Calculated properties

crystal & space group & system & theory & remark & result \\
\hline
quartz (SiO₂) & P3₂21 & fluorine-for-oxygen substitution, charge -1, atom: F with 1 Si at 1.72 Å, part of the defect & r²SCAN & - & QTAIM atomic charge of F in the ground state -0.89 e \\
baddeleyite-type HfO₂ & - & complex of a fluorine-for-oxygen substitution and a fluorine-for-oxygen substitution, charge -2, on the O site with 3 Hf at 2.04 to 2.14 Å, atom: F with 3 Hf at 2.16 to 2.80 Å, 1 F at 2.29 Å and 4 O at 2.43 to 2.74 Å, part of the defect & r²SCAN & - & QTAIM atomic charge of F in the ground state -0.80 e \\
Al₂O₃ (amorphous, 7.2 surface F per nm²) & - & surface F atom (bonded to Al, and to Al of the adsorbate; 0.4 Å above the adsorbate-free surface's top heavy atom) beside intact adsorbed AlMe3, surface concentration Γ = 0.90 nm⁻² & r2SCAN on r2SCAN+rVV10 geometries & one small patch, and a learned potential made the glass; the surface is metastable, as it has a lower form; partly dissociated, with a bond stretched by over 18%; at best metastable, as a reacted form is lower; a bond of the surface opens & atoms-in-molecules (AIM) charge on F in the ground state -0.89 e; Bader charge on F in the core-hole state, including the charge of the hole -0.07 e \\